Crystal	Space group	Functional	Result
Rb4PtO4	C2/m	r²SCAN	mean Bader charge on rubidium atoms 0.83 e; mean Bader charge on platinum atoms 1.17 e; mean Bader charge on oxygen atoms -1.12 e
Sr2PdGa3Ge4	P-4m2	r²SCAN	mean Bader charge on strontium atoms 1.40 e; mean Bader charge on palladium atoms -0.68 e; mean Bader charge on gallium atoms 0.01 e; mean Bader charge on germanium atoms -0.54 e
RbNaUBr6	P-31c	r2SCAN+U	mean Bader charge on rubidium atoms 0.88 e; mean Bader charge on sodium atoms 0.88 e; mean Bader charge on uranium atoms 2.28 e; mean Bader charge on bromine atoms -0.67 e
heterogenite (cobalt oxyhydroxide)	R-3m	r2SCAN+U	mean Bader charge on cobalt atoms 1.53 e; mean Bader charge on oxygen atoms -1.09 e; mean Bader charge on hydrogen atoms 0.65 e